Calculated properties

Compound & Symmetry & Method & Mean atomic volume [Å³ per atom] \\
\hline
Lu2GeO5 & Pnnm & HSE06 hybrid DFT & 16.2 \\
TlIn$_{5}$GaO$_{9}$F$_{3}$ & #1 & r2SCAN+rVV10 & 12.3 \\